First-principles data

[Zn(C₂H₃N₃)(H₂O)₅]²⁺ in aqueous solution, octahedral, singlet, ligand bound by 1 ring N, protonated at ring N; ligand, in any protonation state: 1,2,4-triazole; ωB97M-V/SMD//B3LYP-D4 with no outer waters; Wiberg bond order from Zn to the ligand's ring N: 0.17; lowest Wiberg bond order from Zn to water: 0.10; highest Wiberg bond order from Zn to water: 0.11